DFT results

At the rev-vdW-DF2 level, CH3CCCCH2 adsorbed on (110)-oriented, Al/Rh-terminated RhAl after predeposition of 15.8 Al atoms per nm² (supercell area of 1.01 nm²) (remark: the surface itself rearranges) shows a shortest C-Al distance (adsorbate C, surface Al) of 2.01 Å and a longest C-C bond length in the adsorbate of 1.51 Å.